Crystal & System & Functional & Remark & Result \\
\hline
InP (indium monophosphide) & scandium on the indium site (Sc$_{In}$), charge 0 & r²SCAN & such values missed their lab check, which had only other elements; one k-point can split like atoms by about 0.3 eV & initial-state P 2p binding-energy shift from the perfect crystal (mean over 4 atoms 2.5 Å from the defect's centre) -0.34 eV; initial-state In 3d binding-energy shift from the perfect crystal (mean over 11 atoms 4.2 Å from the defect's centre) 0.02 eV \\
GaP (gallium monophosphide) & sulfur-vacancy pair (S$_{P}$–V$_{Ga}$), charge -2 & r²SCAN & such values missed their lab check, which had only other elements; one k-point can split like atoms by about 0.3 eV & initial-state P 2p binding-energy shift from the perfect crystal (mean over 3 atoms 2.8 Å from the defect's centre) -1.41 eV; initial-state Ga 2p binding-energy shift from the perfect crystal (mean over 3 atoms 3.0 Å from the defect's centre) -0.15 eV; initial-state Ga 2p binding-energy shift from the perfect crystal (mean over 6 atoms 4.0 Å from the defect's centre) -0.74 eV; initial-state Ga 2p binding-energy shift from the perfect crystal (mean over 3 atoms 4.8 Å from the defect's centre) -0.76 eV \\